First-principles data

crystal  space group  case  method  surface energy σ [J m⁻²]
VCr2Ga(100) surface  Ama2  half a layer of Cr termination above VCrGa, pattern: 2 of 2 that end so  r2SCAN meta-GGA  2.0
DyAgSe2(010) surface  P212121  Se termination above Se and DyAg  r2SCAN meta-GGA  0.6
TlCu4S3(102) surface  P4/mmm  Cu termination above Cu and S  r2SCAN meta-GGA  0.3
Ca4(CN2)N2(101) surface  Pnma  Ca termination above N, N (out of CN), Ca, C (out of CN) and N  r2SCAN meta-GGA  0.8
Tb3Si2S8I(001) surface  C2/c  Si termination above S  r2SCAN meta-GGA  0.6
bismuth selenide(101) surface  P21/m  Bi2Se3 termination above Bi2Se3  r²SCAN+rVV10  0.4
YSc2Mg6(11-20) surface  P6/mmm  3 Mg termination above YSc2  r2SCAN meta-GGA  1.0
Rb2NaMnO4(10-1) surface  P21/m  Rb termination above O  r²SCAN+U  0.3
ordered W0.25Mo0.75(001) surface  Cmcm  WMo3 termination above WMo3  r2SCAN meta-GGA  3.1
PtSe  R-3m  (10-110) surface, ending in half a plane of Se over Pt  r²SCAN+rVV10  0.7
PtAlSi(110) surface  F-43m  half a layer of PtAlSi termination above PtAlSi  r2SCAN meta-GGA  1.5
NdCo2B2(103) surface  I4/mmm  Co termination above NdB2  r2SCAN meta-GGA  2.1
C12H12Br2N2Zn  P-1  (01-2) surface, ending in Br over H  r²SCAN+rVV10  0.1
Cr3CAs(100) surface  Cmcm  Cr3CAs termination above Cr3CAs  r2SCAN meta-GGA  1.8
Fe5Ni7(31-2) surface  C2/m  Fe5Ni7 termination above Fe5Ni7  r2SCAN meta-GGA  2.2
ZnBe3Se4  P-43m  (100) surface, ending in half a plane of Be over 2 Se  r2SCAN meta-GGA  0.8
Mg3ZnIn2  P4/mmm  (001) surface, ending in half a plane of Mg over In  r2SCAN meta-GGA  0.8
ferrous hydroxychloride(110) surface  C2/m  half a layer of Fe termination above H  r²SCAN+U  0.6
MnFeO(BO3)  Pnma  (210) surface plane, 3 O termination above O  r²SCAN+U  0.7
chromium germanium carbide MAX phase(10-10) surface  P63/mmc  Ge (out of Cr2Ge) termination above 2 Cr (out of Cr2Ge) and 2 C  r2SCAN meta-GGA  1.6
CaZnO2(100) surface  Pna21  CaO termination above Zn  r2SCAN meta-GGA  0.9
YScPd(101) surface  Pnma  YPd termination above Y  r2SCAN meta-GGA  1.3
ZrIn3(101) surface  I4/mmm  half a layer of In termination above In and Zr  r2SCAN meta-GGA  1.1
Co13Ir2  P-1  (212) surface, ending in Co13Ir2 over Co13Ir2  r2SCAN meta-GGA  2.3